First-principles data

Task: estimate the r2SCAN+rVV10 result for LuICl2 [C2/m].
Answer: m*_DOS,h 12 m_0, VB effective density of states at 300 K 9.8e+20 cm⁻³ and VB1–VB2 splitting 0.04 eV

Q: What does r2SCAN give for Ge5F12 [P2_1/c, monoclinic]?
A: The m*_DOS,h is 8.4 m_0, the VB effective density of states at 300 K is 6.1e+20 cm⁻³ and the VB1–VB2 splitting is 0.00 eV.

Task: estimate the r2SCAN+rVV10 result for CuOF2 [C2/m, monoclinic].
Answer: m*_DOS,h 12 m_0, VB effective density of states at 300 K 1.1e+21 cm⁻³ and energy offset ΔE to the next same-spin valence band 0.13 eV

Q: What does r2SCAN+rVV10 give for YSbI6 [C2]?
A: The m*_DOS,h is 3.2 m_0, the VB effective density of states at 300 K is 1.4e+20 cm⁻³ and the VB1–VB2 splitting is 0.34 eV.